Calculated properties

dried amorphous SiO2 surface exposing strained Si sites (free OH density 1.4 nm⁻²), reaction O-H* + HfCl4 → O-HfCl3* + HCl at a full inhibitor layer of aniline (bound by aniline → C6H6N* + H*; 1.4 per nm²), less one molecule per cell,, cell footprint 1.45 nm² by ωB97M-V//r2SCAN+rVV10 (remark: not checked against measurements; one patch of a glass that a learned potential made; the slab has a lower form) => ΔE‡ relative to the separated reactants -0.05 eV, activation barrier relative to the adsorbed state 1.40 eV, E_TS(inhibited) − E_TS(uninhibited), each at its best site 0.22 eV, reaction energy from the separated reactants to the adsorbed products -0.74 eV, reaction energy from the separated reactants to the separated products -0.21 eV
polar orthorhombic (Pca21) ZrO2 with Y on 6.25% of the cation sites and Ta on 6.25% of the cation sites, stress-free, one quasi-random Zr28Y2Ta2O64 cell by HSE06 (remark: not checked against measurements) => lattice constant a 5.273 Å, unit-cell parameter b 5.066 Å, unit-cell edge c 5.092 Å
CH3C(O)2CHC(C)O adsorbed on Ru(10-11) by r2SCAN+rVV10//rev-vdW-DF2 (remark: the same calculation in rev-vdW-DF2 missed its lab check) => reaction energy to form it from the gases CH4, H2O and H2 4.74 eV
gaseous RuOBr4, name: tetrabromooxoruthenium by binary-encounter-Bethe (BEB) theory on Hartree-Fock orbitals with an ωB97M-V threshold (remark: not checked against measurements; Hartree-Fock's electronic state may differ from DFT's) => maximum total electron-impact ionization cross section 19.8 Å², position of the maximum in the electron ionisation cross-section 70 eV
*Mo(NH2)F6 + *H → *Mo(NH2)F5 + *HF over Mo/N-terminated β-phase Mo2N(001) by harmonic transition-state theory on optB88-vdW//rev-vdW-DF2 (remark: the same calculation in rev-vdW-DF2 missed its lab check on barriers; only an estimate, as no saddle converged) => log10 of the forward rate constant in site⁻¹ s⁻¹ at 200 °C and unit coverages -6.9, log10 of the forward rate constant in site⁻¹ s⁻¹ at 300 °C and unit coverages -3.4, log10 of the forward rate constant in site⁻¹ s⁻¹ at 400 °C and unit coverages -1.0, log10 k_b (s⁻¹ per site, unit coverages) at 300 °C 0.2
the gas-phase protolysis WF6 + (CH3)2NNH2 → W(CH3N(CH3)NH)F5 + HF by ωB97M-V//ωB97X-D3(BJ) => Eckart tunneling correction factor for the highest transition state at 100 °C 1.6, Eckart tunneling correction factor for the highest transition state at 200 °C 1.3, Eckart tunneling correction factor for the highest transition state at 300 °C 1.2, Eckart tunneling correction factor for the highest transition state at 400 °C 1.2
the gas-phase protolysis Ir(MeCp)(chd) + HCOOH → Ir(HCOO)(chd) + MeCpH, MeCpH: 1-methylcyclopentadiene, chd: 1,3-cyclohexadiene by ωB97M-V//ωB97X-D3(BJ) (remark: this method missed its lab check on transition metals' reaction enthalpies) => molar reaction enthalpy Δ_rH at T = 298 K 122.5 kJ/mol, free enthalpy of reaction Δ_rG at 100 °C and 1 bar 115.2 kJ/mol, free enthalpy of reaction Δ_rG at 200 °C and 1 bar 113.3 kJ/mol, free enthalpy of reaction Δ_rG at 300 °C and 1 bar 111.4 kJ/mol, free enthalpy of reaction Δ_rG at 400 °C and 1 bar 109.5 kJ/mol
gaseous MoCpF2⁻, triplet, anion of: (cyclopentadienyl)difluoromolybdenum by ωB97X-D3(BJ) => zero point energy (ZPE) 2.346 eV
the gas-phase dissociation VCl3(OEt) → VCl2(OEt) + Cl by B2GP-PLYP-D3(BJ)//ωB97X-D3(BJ) (remark: not checked against measurements) => bond cleavage energy at 0 K 3.40 eV
wurtzite zinc oxide, Ag_Zn-Zn_i pair, net charge +1 e by r2SCAN => Q_Zn (Bader, single atom at r = 1.2 Å from the defect centre) 1.21 e, average Bader charge of 2 O atoms 1.9 Å from the defect center -1.24 e, Q_O (Bader, single atom at r = 2.4 Å from the defect centre) -1.26 e, Q_O (Bader, single atom at r = 2.9 Å from the defect centre) -1.22 e, average Bader charge of 2 Zn atoms 3.1 Å from the defect center 1.26 e, Q_O (Bader, single atom at r = 3.1 Å from the defect centre) -1.30 e
silicon carbide (space group P63mc), one In atom in place of Si at a (4,4) stacking fault (quadruple Shockley type) on the (0001) plane, 4H polytype, Zhdanov notation read towards the Si face, charge state -1 by HSE06 on r2SCAN geometries (VASP) (remark: not checked against measurements; uncertain by about 0.01 eV from the potential step across the fault) => segregation energy (on the site nearest the fault plane, negative if bound, from the bulk's hexagonal site, from the side of the polar fault on which the guest's energy is lower) 0.124 eV
bare Cu(111), C atom (bonded to 3 H and N; one of 2 alike) of intact adsorbed HNMe2, coverage 1.14 per nm² by r2SCAN ΔSCF on r2SCAN+rVV10 geometries (remark: not checked against measurements) => core-level C 1s binding-energy shift (relative to C bonded to 3 H and N in gaseous HNMe2, after adding the adsorbate-free surface's work function) -0.73 eV, initial-state part of the C 1s shift (relative to C bonded to 3 H and N in gaseous HNMe2, after adding the adsorbate-free surface's work function) 1.62 eV, final-state (screening) part of the C 1s shift (relative to C bonded to 3 H and N in gaseous HNMe2, after adding the adsorbate-free surface's work function) -2.35 eV